Q: What does r2SCAN give for Mo2TaW3 [Amm2]?
A: The density ρ is 15.82 g/cm3, the average nearest-neighbor distance ⟨d_NN⟩ is 2.738 Å, the cell parameter a is 3.186 Å, the b-axis length is 4.515 Å, the c is 13.49 Å and the mean bond length at the W site for 8-fold coordination is 2.758 Å.

Task: estimate the PBE result for Br12KRb3Se2 [P-4m2].
Answer: density ρ 3.708 g/cm3, average nearest-neighbor distance ⟨d_NN⟩ 2.873 Å, cell parameter a 7.653 Å, c 10.80 Å, mean bond length at the K site for 12-fold coordination 3.807 Å and mean bond length at the Rb site for 12-fold coordination 3.831 Å

Q: What does PBE give for α-cristobalite germanium dioxide?
A: The density ρ is 3.670 g/cm3, the average nearest-neighbor distance ⟨d_NN⟩ is 1.766 Å, the cell parameter a is 5.094 Å, the c is 7.299 Å and the mean bond length at the Ge site for 4-fold coordination is 1.768 Å.
When GeO2 (P41212) is measured, a = 4.99, c = 7.06 Å (α-cristobalite type). When GeO2 (phase not stated) is measured, the density is 4.228 g/cm³ (298 K).

Task: estimate the PBEsol result for GeMg4N8SiSn2 [P1].
Answer: density ρ 4.532 g/cm3, average nearest-neighbor distance ⟨d_NN⟩ 1.925 Å, cell parameter a 5.545 Å, b-axis length 5.566 Å, c 6.746 Å and mean bond length at the Si site for 4-fold coordination 1.786 Å